First-principles data

According to RPBE, a Ga dangling bond (backed by three N) near the interface of SiO2 on the polar faces of GaN (0.7 Å into the GaN from interface 1, the Ga face, (0001), of GaN against SiO2, total charge 0, reaction: among the atoms of Ga• + HF, a step that breaks N-Ga, Ga-F and O-H and forms Ga-H, Ga-F and Ga-O) (remark: one path at one site in one model; a more direct path may be much lower; more than one step, with one saddle converged; not checked against measurements) has an energy of the transition state relative to the neutral dangling bond alone and HF in the gas of 1.30 eV. According to LAK on r2SCAN geometries, an In atom (bonded to 6 O; 3.61 Å from the defect) at an O vacancy holding one H (charge -1; as H on metal; the missing O was bonded to 4 In; nearest metals In at 2.2 Å, In at 2.2 Å, In at 2.2 Å, In at 2.3 Å and In at 3.6 Å) in amorphous In-Ga-Zn-O (In:Ga:Zn = 10:1:1) (remark: such values missed their lab check, which had only other elements; a learned potential made the glass; it may ionize in a larger cell; metals trap two of the electrons, and in HSE06 such forms are almost never as stable as charge +1; the sign means little, as η is near 1) has a quadrupole coupling C_Q of ¹¹⁵In of 117 MHz. According to r2SCAN ΔSCF on r2SCAN+rVV10 geometries, a surface O atom (bonded to 3 Hf; 2.2 Å below the surface's top heavy atom; one of 6 alike) of hydroxylated monoclinic HfO2(-111), with 2.3 terminal OH, 2.3 bridging OH and 2.3 H2O per nm² (remark: its lab check passed, but had no case like this) has a core-level O 1s binding energy (from the vacuum level, calibrated to one measured line) of 534.28 eV, a core-level O 1s binding-energy shift (relative to the substrate's own line) of -0.46 eV, an initial-state part of the O 1s shift (relative to the substrate's own line) of -0.58 eV and a final-state (screening) part of the O 1s shift (relative to the substrate's own line) of 0.12 eV. At the transition-state theory on optB88-vdW//r2SCAN+rVV10 (no better than guessing on published processes) level, the initial uptake of bis(ethylcyclopentadienyl)ruthenium after the inhibitor trimethoxy(propyl)silane (100 Pa; a layer with a one-molecule gap in each cell wherever it stays) on clean ruthenium (0001) versus OH-terminated amorphous SiO$_{2}$ (4.1 OH/nm²) (precursor supplied at 10 Pa) (remark: r2SCAN+rVV10 missed its lab check on sticking probabilities; first steps on ideal surfaces, not a film's selectivity; one patch of a glass that a learned potential made; the slab has a lower form; this approach missed its lab check on selectivity) shows a log10 of the uptake rate on Ru(0001) over that on SiO2 (250 °C) of 19.7 and a log10 of the uptake rate on Ru(0001) over that on SiO2 (350 °C) of 17.1. According to r2SCAN+rVV10, an antiparallel PtSe$_{2}$/HfS$_{2}$ heterobilayer with AbC BaC stacking (PtSe$_{2}$ on top) (sites labeled bottom to top, uppercase for anions and lowercase for cations, strained to the same lattice parameter) (remark: not checked against measurements) has an energy relative to AbC AcB stacking of 14.83 meV per unit cell, an interlayer spacing between the facing atomic planes of 3.169 Å, an electrostatic potential step (vacuum above minus below) of -107.3 mV, an interlayer shear mode of rigid layers of 11.4 cm-1, an interlayer breathing mode of rigid layers of 25.8 cm-1 and an electron transfer from the lower layer to the upper of 2.66 ×10¹² cm⁻². According to ωB97M-V/C-PCM//B3LYP-D4, the cleavage of the Si–N bond of Si(OH)$_{2}$-NH in cyclic Si(OH)$_{2}$NH(SiH$_{2}$NH), a cluster model for silicon nitride, by aqueous HF$_{2}$⁻ (3 added explicit waters, c(etchant) = 1 mol/L, along the associative path) (remark: this method missed its lab check) has a Gibbs energy of the reactant complex relative to the separated reactants (25 °C) of 32.8 kJ/mol, a Gibbs energy of the first transition state relative to the separated reactants (Si-F forms, 25 °C) of 50.3 kJ/mol, a Gibbs energy of the intermediate relative to the separated reactants (adduct, 25 °C) of -60.6 kJ/mol, a Gibbs energy of the second transition state relative to the separated reactants (Si-N breaks, 25 °C) of -50.0 kJ/mol and a Gibbs energy of the product complex relative to the separated reactants (25 °C) of -102.0 kJ/mol. According to r2SCAN+rVV10, one He atom on free-standing monolayer 1H-WS2 with two S vacancies, one in each face and as close as they can be (remark: r2SCAN+rVV10 missed its lab check on the few such cases measured) has an adsorption energy (in its physisorption well, negative if bound) of -0.021 eV. At the HSE06 on r2SCAN+rVV10 geometries level, Fe in place of Ti paired with a vacancy of O at the 180° domain wall on (100) in tetragonal PbTiO3 (with a and b clamped to SrTiO3, charge +1, defect at (0.5, 0.5, 0.5) and (0.5, 0.5, 0) of the non-polar parent's cell, one defect per 65 Å² of wall) (remark: not checked against measurements; the defect partly reverses its neighbours; uncorrected for its images' field, which can attract the wall) shows a binding energy to the wall (positive if they attract) of 0.214 eV and a size of its energy difference between the two domains of 0.113 eV. According to optB88-vdW//r2SCAN+rVV10, the reaction Mo(CO)6 → Mo(CO)5* + CO* at a full inhibitor layer of trichloro(propyl)silane (bound by Si(nPr)Cl3 → SiC3H7* + 3 Cl*; 1.3 per nm²), less one molecule per cell, on bare tungsten(110) (1.48 nm² supercell) (remark: not checked against measurements; from a constrained structure, not a true saddle) has a transition-state energy (relative to the separated reactants) of -4.99 eV and a shift of the transition-state energy by the inhibitor (inhibited less uninhibited surface, each at its best site) of -0.49 eV. According to rev-vdW-DF2, Ni(CH$_{3}$N(CH$_{2}$)CH$_{2}$CH$_{2}$N(CH$_{3}$)CH$_{3}$)Cl$_{2}$ adspecies on the (111) surface of Ni/Si-terminated NiSi (remark: some starts fell apart, so it may be short-lived) has a C-C bond length within the adsorbate of 1.53 Å, a Ni-N bond length within the adsorbate of 2.14 Å and a longest Ni-Cl bond length within the adsorbate of 2.53 Å. At the rev-vdW-DF2 level, the surface reaction Si$_{3}$H$_{8}$* + Cl* → SiH$_{3}$SiH$_{2}$SiH$_{2}$* + HCl* on the Ru/Si-terminated (110) surface of CsCl-type RuSi shows a Si-H distance in the transition state (breaking bond) of 2.13 Å, a H-Cl distance in the transition state (forming bond) of 1.44 Å, a magnitude of the transition state's imaginary frequency (rigid slab) of 166 cm-1, a net Bader charge on the adsorbate in the transition state of 0.34 e and a zero-point correction to the forward barrier of -0.10 eV. At the scalar-relativistic MP2 level, an isolated system of one neutral krypton atom and one neutral rhenium atom (energy: CM frame, scattering: classical, potential: repulsive part, state: lowest found) (remark: not checked against measurements) shows a momentum-transfer cross section (at 100 eV) of 5.03 Å², a momentum-transfer cross section (at 300 eV) of 3.22 Å² and a momentum-transfer cross section (at 1000 eV) of 1.81 Å². At the r2SCAN+rVV10//rev-vdW-DF2 level, the elementary step SiH$_{2}$I$_{2}$* + * → SiH$_{2}$I* + I* on NiSi$_{2}$(111) with Si termination (remark: not checked against measurements) shows a reaction energy (each species adsorbed separately) of -1.23 eV. At the DFT (r2SCAN) level, an interstitial H atom next to an interstitial H atom in rock-salt MgO (charge 0, C3v symmetry, atom: the other of the defect's two H, with 1 H and 3 Mg as neighbours) (remark: the structure may be metastable in r2SCAN; the structure changed as it relaxed) shows a single-atom (Einstein) wavenumber (stiffest axis, with all other atoms held) of 2136 cm-1, a single-atom (Einstein) wavenumber (middle axis, with all other atoms held) of 1515 cm-1 and a single-atom (Einstein) wavenumber (softest axis, with all other atoms held) of 1511 cm-1. At the ωB97X-D3(BJ) level, gaseous Ru(CNMe) (name: (methyl isocyanide)ruthenium) shows a Ru-C distance (center to ligand) of 1.837 Å. At the DFT (r2SCAN) level, an O atom (bonded to 2 In and 2 Zn; 1.79 Å from the defect) at interstitial H (charge +1; as a hydroxyl; nearest metals Zn at 2.4 Å, In at 2.8 Å, Zn at 2.8 Å, Zn at 2.8 Å and In at 2.9 Å) in indium zinc oxide (amorphous, 1 In per 5 Zn) (remark: not checked against measurements; a learned potential made the glass; includes a lasting rearrangement of the glass; without the cell's charged background, about 0.2 eV higher per unit of positive charge; with the core hole its sign may differ) shows an initial-state O 1s binding-energy shift (relative to its element's mean in the defect-free film) of -0.12 eV and an initial-state O 1s binding-energy shift (relative to the same atom without the defect) of -0.02 eV. At the hybrid DFT (HSE06) level, CaPdIn in #62 (relaxed using the r2SCAN functional, b the shortest axis and c the longest) shows a ballistic conductance per area (across the (001) plane) of 0.347 ×10¹⁵ S/m², a ballistic conductance per area (across the (100) plane) of 0.389 ×10¹⁵ S/m², a ballistic conductance per area (across the (010) plane) of 0.538 ×10¹⁵ S/m², a ballistic conductance per area (across the (110) plane) of 0.532 ×10¹⁵ S/m², a ballistic conductance per area (across the (101) plane) of 0.381 ×10¹⁵ S/m² and a ballistic conductance per area (across the (011) plane) of 0.519 ×10¹⁵ S/m². At the harmonic transition-state theory on rev-vdW-DF2 level, the reaction MoOI3* → MoOI2* + I* on Si-terminated tetragonal MoSi2(112) (remark: this method missed its lab check on barriers; the saddle has no imaginary mode on a rigid slab; the barrier may be too low, as DFT didn't follow the whole path) shows a log10 of the forward rate constant in s⁻¹ (200 °C) of 8.8, a log10 of the forward rate constant in s⁻¹ (300 °C) of 9.4, a log10 of the forward rate constant in s⁻¹ (400 °C) of 9.8 and a log10 of the backward rate constant in s⁻¹ (300 °C, per site at unit coverages) of 5.4. According to HISS, C on Si's site with added H near the interface of SiO2 on the polar faces of 4H-SiC (3.2 Å into the 4H-SiC from interface 1, the Si face, (0001), of 4H-SiC against SiO2) (remark: one site in one model; shallow levels aren't counted; the passivant doesn't stay bonded at the defect) has a stable charge with the Fermi level at the VBM of 4H-SiC of 1 e and a stable charge with the Fermi level at the CBM of 4H-SiC of -1 e. At the TASK on r2SCAN+rVV10 geometries level, Mo-site-doped 2H-MoSe$_{2}$ (P63/mmc) with an atomic ratio Re/(Mo + Re) of 3.12% (5.0×10²⁰ cm⁻³) (bulk layered host at its undoped r2SCAN+rVV10 lattice constants, regularly spaced neutral dopants, without spin-orbit effects) (remark: not checked against measurements) shows a calculated band gap of the undoped host of 1.223 eV. At the ωB97X-D3(BJ) level, the gas-phase reaction Hf(CH3O)(MeCp)2(CH3) + B(OH)(OSiH3)2 → Hf(OB(OSiH3)2)(CH3O)(MeCp)(CH3) + MeCpH (second reactant: a molecular model of boron's hydroxyl; surface modeled: silica; MeCpH: 1-methylcyclopentadiene) shows a reaction entropy at 298 K and 1 bar of 12.8 J/(mol K) and a zero-point contribution to the reaction enthalpy of -7.2 kJ/mol. At the DFT (r2SCAN) level, a Zn atom (bonded to 4 O; 3.37 Å from the defect) at interstitial H (charge +1; as a hydroxyl; nearest metals Zn at 2.4 Å, Zn at 2.6 Å, In at 2.7 Å, Ga at 3.0 Å and In at 3.0 Å) in amorphous InGaZnO$_{4}$ generated with a cooling rate of 270 K/ps (remark: such values missed their lab check; a learned potential made the glass; includes a lasting rearrangement of the glass) shows a quadrupole coupling C_Q of ⁶⁷Zn of 25.3 MHz and a field-gradient asymmetry η of 0.85. According to hybrid DFT (HSE06), oxygen vacancy in amorphous In–Ga–Zn–O (In:Ga:Zn = 3:1:2) (O environment 2In + 1Ga, 3-site mean, E$_{F}$ at the conduction band edge, with respect to ½O$_{2}$) (remark: a learned potential made the glass; not checked against measurements) has a formation energy (charge +2) of 2.52 eV. At the DFT-PBEsol level, pseudomorphic ruthenium on nickel (110) (remark: the same calculation in r2SCAN+rVV10 missed its lab check on wetting; the program warned about an electronic state) shows an energy per atom to add monolayer 1 from the unstrained bulk metal (negative if it wets) of 0.72 eV, an energy per atom to add monolayer 2 from the unstrained bulk metal of 0.45 eV, an energy per atom to add monolayer 3 from the unstrained bulk metal of 0.65 eV, a change in surface energy from the first monolayer, against the bulk metal of 1.35 J/m², a binding energy per atom of the first monolayer against free atoms (positive if bound) of 7.05 eV and an energy per atom to bury the first monolayer under the substrate's top layer of -0.34 eV. At the one-shot HSE06 on r2SCAN+rVV10 orbitals and geometries level, an unsupported (100) nanosheet comprising 6 cationic layers of m-ZrO$_{2}$ (P21/c) (each surface carrying 4 added H$_{2}$O per 28 Å²) (remark: not checked against measurements; some molecules are loosely bound and turn easily; sensitive to the arrangement of H) shows a change in ionisation energy from the bare film (from the bulk band edge, mean of both faces) of -0.05 eV. According to r2SCAN+rVV10, ZrO$_{2}$:Y (6.25 cat%) in the monoclinic P21/c phase with compensating V_O on 1.56% of sites (polar-phase (111) in-plane lattice, ε$_{∥}$ = +1%, this phase in its lowest-energy epitaxial orientation, single quasirandom Zr$_{30}$Y$_{2}$O$_{63}$ supercell) has an effective coordination number of Y of 6.8, a mean bond length of Y of 2.262 Å, an effective coordination number of Zr of 6.6, a mean bond length of Zr of 2.131 Å, an effective coordination number of O of 3.3 and a mean bond length of O of 2.133 Å. According to CCSD(T)//ωB97X-D3(BJ), the gas-phase dissociative electron attachment e⁻ + SnOF → SnO + F⁻ (remark: not checked against measurements) has a thermochemical threshold energy at 0 K of -0.52 eV. At the ωB97X-D3(BJ) level, gaseous AlMe2 (name: dimethylaluminium) shows a zero-point energy of 1.908 eV. According to scalar-relativistic r2SCAN, an isolated pair of neutral Si and Pt atoms (lowest electronic state found, spin-unrestricted) has a net number of unpaired spins (1.2 Å apart) of 0.00, a net number of unpaired spins (1.3 Å apart) of 0.00, a net number of unpaired spins (1.4 Å apart) of 0.00, a net number of unpaired spins (1.5 Å apart) of 0.00, a net number of unpaired spins (1.6 Å apart) of 0.00 and a net number of unpaired spins (1.8 Å apart) of 0.00. At the r2SCAN+rVV10 on rescaled rev-vdW-DF2 geometries level, substitutional Al at the Si site 5.1 Å below the Si/Ti-terminated Ti$_{5}$Si$_{3}$(0001) surface (remark: the same calculation in rev-vdW-DF2 missed its lab check on pure metals; the slab may have a lower magnetic state) shows a substitution energy (Al taken from solid Al, Si returned to solid Si) of 1.36 eV. According to DFT (r2SCAN), Cl migration by the interstitial mechanism in cubic Y2O3 in Ia-3 (path: the lowest for long-range travel, charge -1) (remark: a rival form or path lies close; not checked against measurements) has a migration volume (positive if pressure raises the barrier) of 2.2 Å³, a slope of the migration barrier with tensile biaxial strain in the (001) plane (minimum over orientations) of -65 meV/%, a slope of the migration barrier with tensile biaxial strain in the (001) plane (maximum over orientations) of 58 meV/%, a slope of the migration barrier with tensile strain under uniaxial stress along [110] (minimum over orientations) of -58 meV/% and a slope of the migration barrier with tensile strain under uniaxial stress along [110] (maximum over orientations) of 46 meV/%. At the rev-vdW-DF2 on r2SCAN+rVV10 geometries level, one hydrogen atom on suspended monolayer 1H-WS$_{2}$ with a single top-side sulfur vacancy (at the top of the permeation barrier) shows a net spin moment of 1 μB.